With optB88-vdW//rev-vdW-DF2, we obtain for CH3N(CH3)CH2CHCH2* → N(CH3)2* + CH2CHCH2* on Al-terminated θ-CuAl2(001) (remark: the same calculation in rev-vdW-DF2 missed its lab check) an ETS − EIS, with the adsorbed reactant as initial state of 0.85 eV and an ETS relative to the gas-phase reactant of -1.18 eV.
Calculations on PH3 on the bare RuAl(110) surface (molecular adsorption, coverage 1.00 nm⁻²) with RPBE (remark: the same calculation in r2SCAN+rVV10 missed its lab check; at best metastable, as a reacted form is lower in r2SCAN+rVV10) yield an adsorption energy (negative if bound) of -1.25 eV.
Calculations on a surface Si atom (bonded to 4 Si, and to Ru of the adsorbate; 4.2 Å below the adsorbate-free surface's top heavy atom) beside reacted RuO4 (split into Ru (on Si) and 4 × O (on Si)) on silicon (100) surface in the 2×1 reconstruction with one chlorine atom bonded to each dimer atom (adsorbed at an areal density of 0.85/nm²) with r²SCAN ΔSCF on r²SCAN+rVV10 geometries (remark: its lab check passed, but had no case like this; other products may be lower) yield a binding energy Eb of the silicon 2p3/2 level with respect to the vacuum level of the surface without adsorbates (calibrated to one measured line) of 104.87 eV, a silicon 2p3/2 core-electron binding energy shift (ΔCEBE) from the same level in the substrate of -0.05 eV, an initial-state Si 2p3/2 chemical shift referenced to the substrate signal of -0.09 eV and a final-state (screening) contribution to the Si 2p3/2 binding energy shift from the substrate line of 0.04 eV.
Calculations on gaseous GeMe3(OCH2CF3) (name: trimethyl(2,2,2-trifluoroethoxy)germane) with binary-encounter-Bethe (BEB) theory on Hartree-Fock orbitals with an ωB97M-V threshold (remark: not checked against measurements) yield a Maxwellian electron-impact ionization rate coefficient at Te = 2 eV of 2.2e-16 m³/s, a Maxwellian electron-impact ionization rate coefficient at Te = 3 eV of 2.1e-15 m³/s, a Maxwellian electron-impact ionization rate coefficient at Te = 5 eV of 1.7e-14 m³/s and a Maxwellian electron-impact ionization rate coefficient at Te = 10 eV of 1e-13 m³/s.
With PBE0-D3(BJ), we obtain for the gas-phase reaction Si(tBu)F3 → SiHF3 + Me2C=CH2 a magnitude of the imaginary frequency at the transition state of 656 cm⁻¹, an interatomic distance between carbon and hydrogen in the transition state, for the bond that breaks of 1.752 Å, an interatomic distance between silicon and carbon in the transition state, for the bond that breaks of 2.099 Å and a TS Si-H bond distance (bond being made) of 1.579 Å.
Calculations on the reaction Si-N + HF → Si-F + H-N of one molecule with one Si-N bond in amorphous hydrogenated silicon carbonitride (a-SiCN:H) containing 39 at.% hydrogen (Si36N22C28H54 model) (at one 1.76 Å bond picked for a low transition state, with the attacked Si bonded to 1 H, 1 N and 2 C, and the leaving N to 3 Si at angles of 106° and 117° to the bond, before the molecule comes) with r²SCAN+rVV10 (remark: the glass is a bond-switching model) yield a Bader atomic charge Q of the attacked silicon centre of 2.83 e and a Bader charge of the leaving nitrogen of -2.31 e.
Calculations on Al(CH3)2(a) + MoCl4(a) → Al(CH3)2Cl(a) + MoCl3(a) on a Mo(111) surface with rev-vdW-DF2 (remark: this method puts whole depositions too far uphill) yield a reaction energy relative to isolated adsorbed species, without coadsorbate interactions of -2.04 eV.
Calculations on the reaction O-H* + Mo(C6H6)2 → O-Mo(C6H6)(C6H6·H)* on amorphous Ta2O5 with 4.7 OH per nm² (1.27 nm² cell, gas at 10 Pa) with transition-state theory on optB88-vdW//r²SCAN+rVV10 (remark: r2SCAN+rVV10 missed its lab check on sticking probabilities; a lower path may exist; a structure isn't fully relaxed; one patch of a glass that a learned potential made; the product can fall back, so it assumes a further step that takes 1 s; the slab has a lower form) yield a log10 of the net rate per site in s⁻¹ at 150 °C, for this reaction in the absence of competing ones of -1.1, a log10 of the net rate per site in s⁻¹ at 250 °C, for this reaction in the absence of competing ones of -2.2, a log10 of the net rate per site in s⁻¹ at 350 °C, for this reaction in the absence of competing ones of -4.1 and a log10 of the net rate per site in s⁻¹ at 450 °C, for this reaction in the absence of competing ones of -5.5.
With transition-state theory on rev-vdW-DF2//r²SCAN+rVV10, we obtain for the reaction Ti(NMe2)4 → C8H23N4Ti* + H* (by C-H scission; Ti(NMe2)4 = tetrakis(dimethylamido)titanium) at a full inhibitor layer of (dimethylamino)trimethylsilane (bound by SiMe3(NMe2) → SiC5H14N* + ½ H2; 1.9 per nm²) on clean ruthenium (0001) surface (1.57 nm² periodic slab, gas held at 10 Pa) (remark: not checked against measurements; assumes that the H is carried off; the inhibitors move aside, over an unknown barrier; with estimated vibrations) a log10 of the net rate per site in s⁻¹ at 150 °C, for this reaction in the absence of competing ones of -16.2, a log10 of the net rate per site in s⁻¹ at 250 °C, for this reaction in the absence of competing ones of -14.5 and a log10 of the net rate per site in s⁻¹ at 350 °C, for this reaction in the absence of competing ones of -13.2.
Calculations on the gas-phase reaction AlI3 + HF → AlFI2 + HI with transition-state theory on r²SCAN-D4//PBE0-D3(BJ) (remark: not checked against measurements; the saddle lies below the separated products; the reactants first form a complex; the barrier from the reactants' complex may be much higher; at the collision or kT/h limit) yield a log10 of the effective first-order rate constant in s⁻¹ for 100 Pa of coreactant at 200 °C of 6.9 and a log10 of the effective first-order rate constant in s⁻¹ for 100 Pa of coreactant at 300 °C of 6.9.
With r²SCAN+rVV10//rev-vdW-DF2, we obtain for Al(acac) adsorbed on Al/Sc-terminated Al3Sc(111) (acac: acetylacetonate) (remark: the same calculation in rev-vdW-DF2 missed its lab check) a formation energy relative to Al(s), CH4(g), H2O(g) and H2(g) of 3.65 eV.
With ωB97X-D3(BJ), we obtain for the transition state for Si(OCH3)3(CH2CH2CH3) + cyclo[OSiH2OSiH2] → Si(OCH3)2(CH2CH2CH3)(OSiH2OSiH2OCH3) in the gas phase (singlet path; second reactant: a molecular model of a siloxane ring of two Si; surface modeled: silica) a Si-O distance (shorter breaking bond) of 1.78 Å, a Si-O Mayer bond order (shorter breaking bond) of 0.72, a Si-O distance (longer breaking bond) of 1.84 Å, a Si-O Mayer bond order (longer breaking bond) of 0.69, a Si-O distance (shorter forming bond) of 1.84 Å and a Si-O Mayer bond order (shorter forming bond) of 0.63.
Calculations on the gas-phase DI process e⁻ + SnH3(NiPr2) → 2e⁻ + SnH3⁺ + NiPr2 with r²SCAN-D4//ωB97X-D3(BJ) (remark: not checked against measurements) yield a reaction threshold energy from thermochemistry at 0 K of 9.93 eV.
Calculations on SnO2 (P42/mnm) at a substitutional Ti doping level of 8.6×10²⁰/cm³ (3.12% of Sn positions) (regularly spaced neutral dopants, constrained to the pristine r2SCAN cell, no SO coupling) with LAK on r²SCAN geometries (remark: not checked against measurements) yield a ratio of doped to pristine conduction band velocity where EF would lie with one electron per dopant, corrected for the array's zone folding of 0.97, a Bloch spectral weight of the unfolded CB where EF would lie if each dopant donated one electron of 91 %, a Ti character of the conduction band at the Fermi level corresponding to one electron per dopant of 3.9 % and a projected weight of the undoped conduction band on the atom to be replaced, at the level one electron per dopant would reach of 1.8 %.
With r²SCAN+rVV10, we obtain for Mo(CO)6 adsorbed on a full inhibitor layer of (dimethylamino)trimethylsilane (bound by SiMe3(NMe2) → SiC5H14N* + ½ H2; 2.0 per nm²) on clean tungsten (110) surface (surface cell area 1.48 nm²) (remark: it binds more strongly between the inhibitors) a shortest distance from the molecule's C to an inhibitor's H of 2.66 Å, a precursor Mo height relative to the top of the undisturbed layer (highest heavy atom) of 2.2 Å and a total Bader charge of the adsorbed molecule of -0.07 e.
Calculations on La3Pt4Zn4 (Immm) (r2SCAN structure, axes a < b < c) with PBEsol + Boltzmann transport with a constant relaxation time (remark: the same calculation in r2SCAN missed its lab check on Hall coefficients for a constant mean free path; the mean Hall coefficient's sign depends on the scattering that is assumed; so anisotropic that a polycrystal's value can lie far from the mean) yield a low-field Hall coefficient R0 for H ∥ a at T = 295 K of 5.84 ×10⁻¹⁰ m³/C, a weak-field ordinary Hall coefficient at 295 K with the magnetic field along the b axis of -0.377 ×10⁻¹⁰ m³/C, a low-field ordinary Hall coefficient RH at 295 K for B ∥ c of -0.044 ×10⁻¹⁰ m³/C and a direction-averaged initial slope dρ_H/dB of the ordinary Hall resistivity at 295 K (negative if electron-like) of 1.80 ×10⁻¹⁰ m³/C.
Calculations on the O_N–V_Ga complex at the 180° domain wall parallel to (10-10) in wz-GaN (zigzag polarity-inversion boundary IDB*, defect charge -2, crystal coordinates (0.333, 0.667, 0) and (-0.333, 0.333, 0) on the nonpolar parent's axes, one defect per 99 Å² of interface) with r²SCAN on r²SCAN+rVV10 geometries (remark: not checked against measurements; uncorrected for its images' field, which can attract the wall) yield an E_bind (defect–wall, positive when attractive) of 0.665 eV and an absolute energy difference between the two domains of 0.000 eV.
With LAK on r²SCAN geometries, we obtain for an O atom (bonded to 2 In and 1 Ga; 2.07 Å from the defect) at an O vacancy (charge +2; the missing O was bonded to 2 In and 1 Ga; nearest metals In at 1.9 Å, In at 2.5 Å, Ga at 2.7 Å, Ga at 3.4 Å and In at 3.8 Å) in a-InGaZnO4 at a low density of 4.75 g/cm³ (remark: such values missed their lab check; a learned potential made the glass) an electric quadrupole coupling constant C_Q of the O-17 nucleus of 6.47 MHz.
With PBEsol, we obtain for P at the Σ9 (114)[1-10] symmetric tilt grain boundary in fcc Rh (one solute atom per 1.23 nm²) (remark: only its sign in r2SCAN was checked against measurements; the fracture surfaces are metastable) a Rice-Wang change in work of separation per solute atom, solute left in its as-cleaved position (negative if embrittling) of -0.69 eV.
Calculations on substitutional chromium on the gallium site (Cr_Ga) in β-gallium oxide (Ga site with 4 O ligands, mean bond length 1.84 Å, net spin moment 1 μB when the charge is +2 and 2 μB when it is +1, metastable geometry at charge +1) with DD-r²SCAN (remark: the host also self-traps holes; from an extrapolated curve; such barriers missed their lab check, and real ones can be far lower) yield a classical thermal barrier for hole capture from the 1D configuration-coordinate model, starting charge state +1 of 0.01 eV.
With r²SCAN ΔSCF on HSE06 geometries, we obtain for a Si atom (bonded to 4 Si at 2.34 to 2.36 Å; 2.6 Å from the defect's centre; 7.2 Å into the Si0.75Ge0.25 from the Si0.75Ge0.25/SiO2 interface at the channel's lower face) at interstitial H (charge -1; 7.5 Å into the Si0.75Ge0.25 from the Si0.75Ge0.25/SiO2 interface at the channel's lower face) in a stack of HfO2 with an interfacial layer of SiO2 on Si0.75Ge0.25(001) strained to match silicon (remark: atoms' shifts narrowly missed their lab check; one small model of the interface; the alloy is an ordered stand-in; the frozen core made Si's shifts 12% too large in test molecules) a Si 2p binding energy shift with respect to the same atom without the defect of -0.48 eV.
Calculations on the gas-phase protolysis WOCl4 + (CH3)3CNH2 → WO((CH3)3CNH)Cl3 + HCl with ωB97X-D3(BJ) yield a length of the first reactant's tungsten–chlorine bond undergoing reaction of 2.28 Å, a W–Cl Mayer bond order in the first reactant (reacting bond) of 1.10, a Hirshfeld atomic charge on tungsten in reactant 1 of 0.69 e, a length of the hydrogen–nitrogen bond that reacts in the second reactant of 1.02 Å and a Mayer bond order of the second reactant's reacting hydrogen–nitrogen bond of 0.99.
With r²SCAN, we obtain for V_O in a-In-Ga-O (In:Ga = 3:1) (simulation cell of 180 atoms, sample ID 3) (remark: a learned potential made the glass; not checked against measurements) a long-range diffusion barrier relative to the most stable site, q = +2 of 1.30 eV.
With PBEsol, we obtain for Ti substituting for Al at the Σ3 (111)[1-10] symmetric tilt grain boundary in NiAl with the CsCl structure (solute concentration at the boundary of 1 atom/0.57 nm²) (remark: not checked against measurements) a Rice-Wang change in work of separation per solute atom, solute at its most stable site on either fracture surface (negative if embrittling) of -0.05 eV.